First-principles data

compound & case & theory & remark & result \\
\hline
Co at the Σ7 (321)[-111] symmetric tilt grain boundary in fcc Cu & 1.05 solute atoms per nm² & DFT-r2SCAN & this method missed its lab check; the solute's site lies off the boundary plane & segregation energy at the most stable site, relative to the most stable site in bulk Cu (negative = bound) -0.02 eV \\
gallium interfacial diffusion at the coincidence-lattice interface of Cu(111) against N-terminated WC-type TaN(0001) & surface cell ratio 4:3, misorientation 30°, ε1 = -0.6% and ε2 = -0.6% in TaN & DFT-PBEsol & the same calculation in r2SCAN missed its lab check; an idealized interface & E_seg relative to the most stable bulk Cu site (negative = bound) -0.05 eV \\
Al diffusion along the coincidence interface of Cu(111) with Al-terminated α-Al2O3(0001) & surface cell ratio 13:4, misorientation 13.9°, ε1 = -4.2% and ε2 = -4.2% in Al2O3 & RPBE & the same calculation in r2SCAN missed its lab check; an idealized interface; the cell's two interfaces act on each other across the thin layer & E_seg relative to the most stable bulk Cu site (negative = bound) -2.03 eV \\